Computed values

[ωB97M-V/SMD//B3LYP-D4] OH⁻ attack on an In(OH)₂(H₂O)-PH₂ cluster representing InP with In–P bond rupture in aqueous medium, 1 explicit waters beyond the reactants, c(etchant) = 1 mol/L, hydrolysis (remark: this method missed its lab check; the change with temperature is unreliable; the metal has fewer neighbors than in many solids, so may react far more easily than its film; the metal may hold too few waters; with so few waters the barrier may be far off; ωB97M-V's barriers on metals are below measured ones): ΔG‡ at 80 °C (maximum rise in G from the reactants or any prior minimum) = 103.2 kJ mol⁻¹, log10(k_Eyring/s⁻¹) per bond at 80 °C with 1 mol/L etchant = -2.4
[ωB97M-V//ωB97X-D3(BJ)] gaseous Co(SiH3)(CO), name: carbonyl(silyl)cobalt (remark: spin-contaminated): E(cation, rearranged minimum) − E(cation, neutral geometry) = -1.20 eV
[rev-vdW-DF2 with HSE06 band edges] rhombohedral barium metatitanate, Ru incorporated on the Ba sublattice, each chemical potential set to the energy per atom of the pure element (remark: not checked against measurements): defect formation enthalpy with the Fermi energy at midgap = 7.83 eV, energetically most favorable charge state, Fermi level halfway between VBM and CBM = 1 e
[HSE06] polar o-phase HfO₂ (Pca21, No. 29) with anion-site fractions of 1.56% N and 1.56% H, zero external stress, Hf₃₂O₆₂NH periodic cell, one domain, index 1 for the long axis and 3 for the polar axis, pointing along P relative to fluorite (remark: not checked against measurements): piezoelectric stress coefficient e33 = -1.11 C/m², piezoelectric stress coefficient e31 = -1.75 C/m², piezoelectric stress coefficient e32 = -1.36 C/m², piezoelectric stress coefficient e15 = -0.29 C/m², piezoelectric stress coefficient e24 = 0.51 C/m²
[optB88-vdW on rev-vdW-DF2 geometries] adsorbate-free monoclinic HfO₂(001) surface, ordered monolayer of the sulfonic acid C10H5F17O3S (R-SO3H → RSO3* + H*, R = 1H,1H,2H,2H-perfluorodecyl, H* on a surface anion), Γ = 1.9 molecules nm⁻², 1/cell (remark: this kind of calculation missed its lab check; such changes were mostly too negative; the surface may rebuild to a lower form; includes a rearrangement of the surface): ΔWF upon coating (vacuum-level offset, band bending not included) = -0.31 eV
[rev-vdW-DF2] bare Cu(110), ordered monolayer of the thiol C6H6S (R-SH → RS* + ½ H2, R = phenyl), 4.46 molecules per nm², 2 per cell (remark: this kind of calculation missed its lab check; without the metal adatoms that real thiolates bind): molecular layer thickness, taken as the vertical distance from the uncoated surface's top atom to the layer's top atom, H not counted = 5.7 Å
[harmonic transition-state theory on RPBE//rev-vdW-DF2] the reaction SiHN(CH3)2* → N(CH3)2* + SiH* on Co/Si-terminated CoSi2(110): log₁₀ of the forward rate constant kf (s⁻¹) at 200 °C = 4.6, log₁₀ of the forward rate constant kf (s⁻¹) at 300 °C = 5.9, log₁₀ of the forward rate constant kf (s⁻¹) at 400 °C = 6.8, log10(k_rev/s⁻¹) at 300 °C, per site at unit coverages = 4.5
[LAK on r2SCAN geometries] amorphous indium gallium zinc oxide with an atomic ratio of In:Ga:Zn = 1:3:6, Zn atom (bonded to 4 O; 2.42 Å from the defect) at interstitial H (charge +1; as a hydroxyl; nearest metals Zn at 2.4 Å, Zn at 2.4 Å, Zn at 2.5 Å, In at 2.8 Å and Ga at 2.8 Å) (remark: such values missed their lab check; a learned potential made the glass; includes a lasting rearrangement of the glass): ⁶⁷Zn quadrupolar coupling constant C_Q = 11.5 MHz
[rev-vdW-DF2] chlorine adatom on chlorine-precovered ruthenium (0001) (5.9 × 10¹⁴ preadsorbed atoms/cm²), supercell area of 1.02 nm² (remark: this method missed its lab check on clean surfaces): E_ads (negative if bound) = -3.38 eV, weakening of adsorption relative to the clean surface (positive if weaker) = 0.65 eV
[HSE06 on r2SCAN geometries] amorphous InGaO_x (In/Ga = 1/1), O atom (bonded to 2 In and 1 Ga at 1.82 to 2.12 Å), quenched structure 7, no defects (remark: such values missed their lab check; a learned potential made the glass): ¹⁷O C_Q = 4.97 MHz
[rev-vdW-DF2] RuSi(110) (CsCl type) with mixed Ru/Si termination and subsurface interstitial F, least strongly bound atom of the F adlayer (5.5 nm⁻², 4 per cell), lowest-energy site at a depth of 2.15 to 4.3 Å, other adatoms remaining on the surface (remark: a host atom moved far off its site; metastable, as a structure with a displaced host atom lies lower): F z-coordinate relative to the top atoms of the clean slab (positive towards vacuum) = -2.98 Å, distance from the fluorine atom to its nearest silicon neighbor = 1.85 Å, distance from the fluorine atom to its nearest ruthenium neighbor = 2.22 Å, d(F–F) to the nearest other atom of the adlayer = 5.13 Å, AIM atomic charge q_F = -0.89 e
[r2SCAN + harmonic transition-state theory] trinickel aluminide in Pm-3m, Br interstitial migration, via kick-out of Ni by Br, p(Br₂) = 1 bar, assuming the dilute limit and no compound formation (remark: not checked against measurements; run without spin, though r2SCAN would give the crystal moments; the small cell strains the interstitial, raising its energy; the small cell strains the saddle, raising its energy): common logarithm of the permeability coefficient in atoms per metre per second at 100 °C = -71.7, common logarithm of the permeability coefficient in atoms per metre per second at 400 °C = -32.0, common logarithm of the permeability coefficient in atoms per metre per second at 800 °C = -13.6
[rev-vdW-DF2//r2SCAN+rVV10] clean (001) surface of InAs in the β2(2×4) structure, reaction GaCl3(g) → GaCl2* + Cl* (dissociative adsorption; GaCl2 goes to the As atom and Cl to the In atom) at a threefold atom at the trench's edge and the dimer atom that it bears (bare In and bare As), 2.96 nm² supercell (remark: r2SCAN+rVV10 missed its lab check on barriers; a lower path may exist): transition-state energy relative to the adsorbed state = 0.61 eV, transition state energy with respect to the isolated reactants = -0.88 eV, reverse barrier = 0.04 eV
[r2SCAN+rVV10] Nb adatom on single-layer 1T-HfS₂: adatom–S bond length (shortest) at the most stable site = 2.37 Å, Δz from the clean surface's topmost atom, at the most stable binding site = 0.88 Å, q_Bader at the most stable adsorption site = 1.04 e, adatom local spin magnetic moment, magnitude, by Hirshfeld analysis at the energetically most favorable site = 0.58 μB
[r2SCAN+rVV10] HBr on hydroxylated monoclinic ZrO₂(001) with 7.5 bridging OH per nm², molecular adsorption, coverage 0.93 nm⁻² (remark: not checked against measurements; at best metastable, as a reacted form is lower in r2SCAN+rVV10): adsorption energy E_ads (negative = exothermic) = -0.41 eV
[r2SCAN+rVV10] amorphous Y2Si2O7, reaction Y-O + NH3 → Y-NH2 + H-O of one molecule with one Y-O bond, at one 2.3 Å bond picked as typical, with the attacked Y bonded to 7 O, and the leaving O to 1 Si and 3 Y at angles of 98°, 105° and 129° to the bond (remark: not checked against measurements; a learned potential made the glass; the search is unsure in glasses with a metal): reactant complex energy with respect to the isolated molecule and the empty glass = -0.15 eV